Compound  Space group  Case  Theory  Nuclear quadrupole coupling constant (NQCC) of gallium-69 [MHz]  Atomic spin population (Voronoi partitioning) [electrons]
wurtzite GaN  P6₃mc, No. 186  Pt_Ga center, charge -1, spin 1, about C3v symmetry, nucleus: Ga with 4 N at 1.91 to 1.97 Å, 3.18 Å from the atom with the most spin, mean of 6 alike  DD-PBE0 on HSE06 geometries  -12.4  0.009